{"formula": "MgCuSe4O10", "sg": "P-1, No. 2", "xc": "r2SCAN+U+rVV10", "incompressibility [GPa]": 32}
{"formula": "Nb2SiB2", "sg": "Pmmn, No. 59", "xc": "GGA-PBEsol", "incompressibility [GPa]": 250}
{"formula": "CuNi2La2", "sg": "Cmcm, No. 63", "xc": "r²SCAN", "incompressibility [GPa]": 63}
{"formula": "SrBaNa4O4", "sg": "P-3m1, No. 164", "xc": "r²SCAN", "incompressibility [GPa]": 66}
{"formula": "LaI2Br", "sg": "Cmcm, No. 63", "xc": "r2SCAN+rVV10", "incompressibility [GPa]": 15}
{"formula": "Hf4CsGe4Te4", "sg": "Cmmm, No. 65", "xc": "r2SCAN+rVV10", "incompressibility [GPa]": 43}
{"formula": "Zn3PbLi2O6", "sg": "P31m, No. 157", "xc": "r2SCAN+rVV10", "incompressibility [GPa]": 100}
{"formula": "Hf2O3Te", "sg": "P21/c", "xc": "r2SCAN+rVV10", "incompressibility [GPa]": 69}
{"formula": "Hf2CuAl3", "sg": "P63/mmc", "xc": "r²SCAN", "incompressibility [GPa]": 131}
{"formula": "Pt2OsMo3", "sg": "Pmma, No. 51", "xc": "GGA-PBEsol", "incompressibility [GPa]": 315}
{"formula": "Co3SeS", "sg": "R3", "xc": "r²SCAN", "incompressibility [GPa]": 72}
{"formula": "Co2B", "sg": "I4/mcm, No. 140", "xc": "r²SCAN", "incompressibility [GPa]": 281}
{"formula": "CsSc4GeN3", "sg": "Cmcm", "xc": "r²SCAN", "incompressibility [GPa]": 42}
{"formula": "Ti3C", "sg": "R-3m, No. 166", "xc": "GGA-PBEsol", "incompressibility [GPa]": 136}
{"formula": "Dy2O3", "sg": "R-3c, No. 167", "xc": "r²SCAN", "incompressibility [GPa]": 153, "lab value": "Dy2O3 (Mn2O3 type, Ia-3): bulk modulus 150.62 GPa (polycrystal, 298 K, adiabatic, resonance)"}
{"formula": "GaIr4Ge3", "sg": "Pm, No. 6", "xc": "GGA-PBEsol", "incompressibility [GPa]": 185}